## TaMoS2Te2 [Pm], sheet, 3 layers
r2SCAN+rVV10 results
remark: doubtful
work function: 4.97 eV

## FeCo3Ge [Cmcm, orthorhombic], (001) facet, thickness t = 7.9 Å
optB88-vdW results
work function: 4.68 eV

## MgMnPd6 [I4mm, tetragonal], (100) facet, thickness t = 5.8 Å
r²SCAN results
work function: 4.57 eV

## Ta7Cr6, (10-11)-oriented slab, ≈8 Å thick, Cr → W substitution at the outermost Cr sites
vdW-DF-cx results
work function: 4.35 eV

## ZrMnGe, (001) film, about 14 Å thick (on the ordered crystal's own axes), with Ta for the outermost Zr
SOGGA results
work function: 3.75 eV

## Sc3Sb2S [P-3m1, trigonal], (11-20) facet, thickness t = 7.8 Å
PBEsol results
work function: 4.04 eV

## Y3IrNi2Al3 [P-62m, hexagonal], (10-10) facet, thickness t = 12.1 Å
r²SCAN results
work function: 3.12 eV

## LiPdH [P4/mmm], (110) surface, 15.6 Å film
r2SCAN-L results
work function: 3.39 eV